Simulation summary

* VTe4 (P4/mcc): r2SCAN+rVV10 shortest V–Te bond length 2.85 angstrom
* Nb₂AsS₁₀ (P2₁2₁2, orthorhombic): r2SCAN+rVV10 closest S–S contact distance 2.03 angstrom, shortest As–S bond length 2.14 angstrom, shortest Nb–S bond length 2.48 angstrom
* ZrTa₂C₃ (Immm, orthorhombic): r2SCAN meta-GGA shortest Ta–C bond length 2.24 angstrom, shortest Zr–C bond length 2.27 angstrom
* double perovskite La₂MgPtO₆: r2SCAN meta-GGA shortest Pt–O bond length 2.02 angstrom, shortest Mg–O bond length 2.05 angstrom, shortest La–O bond length 2.41 angstrom